Simulation summary

Calculations on AgSc2Cd (space group P4/mmm) with SG4 yield a formation energy of -0.3 eV/atom.

With r2SCAN+D4, we obtain for Cu2C4N2H4IBr (space group P1) (remark: doubtful: it includes the strain energy of another functional's geometry) a formation energy of -0.2 eV/atom.

Calculations on GaZn2Cu (space group P63/mmc) with SOGGA yield a volume of 14 Å³/atom.

Calculations on RuZrLiAs (space group F-43m) with r2SCAN meta-GGA yield a formation energy of -0.7 eV/atom.

Calculations on Cd6TeSe5 (space group P31m) with DFT (PBEsol) yield a hole mass (harmonic mean over directions) of 0.161 m_e, a shear modulus (Hill average) of 14.68 GPa, a Young's modulus (Hill average) of 40.10 GPa, a highest zone-centre vibration of the computed cell of 190.2 cm⁻¹, an energy of mixing from CdSe and CdTe in the P63mc structure of 4.756 meV/atom and a Poisson's ratio (Hill average) of 0.366.

With PBEsol+SOC, we obtain for CuCo2Y2 (space group Immm) a density of states within about 0.2 eV of the Fermi level of 0.894 states/eV per atom, a largest spin moment on one atom of 0.221 μB and a largest orbital moment on one atom, in size of 0.020 μB.

Calculations on Ag2LaGeSi (space group I4mm) with SevenNet-l3i5 (machine-learned potential) yield a formation energy of -0.5 eV/atom.

Calculations on AlGaNi2 (space group Fm-3m) with DFT (PBEsol) yield a formation energy of -0.5 eV/atom.

With DFT (PBEsol), we obtain for Cd5S3SeTe (space group R3m) (remark: without LO-TO splitting) a highest zone-center phonon of 288 cm-1.

Calculations on NiRuHfSi2 (space group I-4m2) with r2SCAN meta-GGA yield a lowest optical phonon at the zone centre (negative if imaginary) of 114.0 cm⁻¹.

With PET-MAD-S 1.6 (machine-learned potential), we obtain for Sr2Zn2BiSbF2 (space group P4mm) a lowest optical phonon at the zone centre (negative if imaginary) of 51.42 cm⁻¹.

Calculations on AlBN2 (space group P-4m2) (at 7.5 GPa) with DFT (PBEsol) (remark: without LO-TO splitting) yield a highest zone-center phonon of 1088 cm-1.

With PBEsol+DMFT, we obtain for Co4Al3Ge (space group P4/mmm) (-1% biaxial strain in the (001) plane) a largest lasting moment of a d shell in the paramagnet of 0.292 μB, a largest instantaneous moment of a d shell of 1.343 μB and a mass enhancement of the quasiparticles of 1.542.

Calculations on AlRhZrCa (space group F-43m) with PET-OMat-S (machine-learned potential) yield a formation energy of -0.4 eV/atom.

Calculations on CaSr2BaSeS3 (space group Pm) with r2SCAN meta-GGA yield a volume of 29 Å³/atom.

Calculations on Sc2CuLiS4 (space group I-42m) with optB88-vdW yield a shear modulus (Hill average) of 9.94 GPa, a Young's modulus (Hill average) of 28.10 GPa, an elastic constant C11 of 67.92 GPa, an elastic constant C12 of 52.87 GPa and an elastic constant C13 of 46.81 GPa.

Calculations on Ga2Pd (space group Fm-3m) with PET-OMAD-S (machine-learned potential) yield a volume of 17 Å³/atom.

Calculations on CuPdYMg (space group F-43m) with PET-OMAD-S (machine-learned potential) yield a longitudinal speed of sound in a polycrystal of 4.206 km/s, a transverse speed of sound in a polycrystal of 1.899 km/s and an elastic Debye temperature of 242.5 K.

Calculations on BiLiOSe (space group P4/nmm) (-2.25% biaxial strain in the (001) plane) with r2SCAN meta-GGA (remark: without LO-TO splitting) yield a highest zone-center phonon of 495 cm-1.

With DFT (PBEsol), we obtain for CdSr2Ba (space group I4/mmm) a formation energy of -0.2 eV/atom.

Calculations on Mg2SiO4 (dimagnesium silicate) (space group P-3m1) (+1% biaxial strain in the (0001) plane) with HSE06 hybrid DFT yield a calculated band gap of 6.6 eV. When unstrained Mg2SiO4 (forsterite, Pnma) is measured, the band gap is 8.8 eV (298 K, approximate value).

With AM05, we obtain for Cr3NbC4 (space group Pm-3m) (remark: doubtful: it includes the strain energy of another functional's geometry) an energy of mixing from NbC and CrC in the Fm-3m structure of 132.0 meV/atom.

Calculations on Fe5Ir (space group C2/m) with r2SCAN meta-GGA yield a magnetic moment of 2.4 μB/atom.

With r2SCAN meta-GGA, we obtain for GaLiBe2Se4 (space group I-42m) a volume of 20 Å³/atom.

With PBEsol+DMFT, we obtain for ZnRh2Mo (space group I4/mmm) (on the lattice of TaRh2Zn) a largest lasting moment of a d shell in the paramagnet of 0.371 μB, a largest instantaneous moment of a d shell of 1.831 μB and a mass enhancement of the quasiparticles of 1.258.

With r2SCAN meta-GGA, we obtain for Hg3MgSeTe3 (space group R3m) a lowest optical phonon at the zone centre (negative if imaginary) of 15.88 cm⁻¹.

With mBEEF, we obtain for Nb2W (space group I4/mmm) a volume of 17 Å³/atom.

Calculations on LaAuO2 (space group R-3m) with r2SCAN meta-GGA yield a static dielectric constant of 13.

With r2SCAN meta-GGA, we obtain for MgCd5S4TeSe (space group Pm) a mean distance from Se to its 4 nearest neighbours of 2.624 Å and a mean distance from Te to its 4 nearest neighbours of 2.784 Å.

Calculations on V2Zr3CN4 (space group P3m1) with PBEsol+DMFT yield a largest lasting moment of a d shell in the paramagnet of 0.277 μB, a largest instantaneous moment of a d shell of 1.713 μB and a mass enhancement of the quasiparticles of 1.148.

Calculations on Ba2KO6At (space group R-3) with optB86b-vdW yield a hole mass (harmonic mean over directions) of 2.273 m_e.

Calculations on inverse perovskite InCe3N with r2SCAN meta-GGA (remark: doubtful) yield a lowest optical phonon at the zone centre (negative if imaginary) of 92.54 cm⁻¹.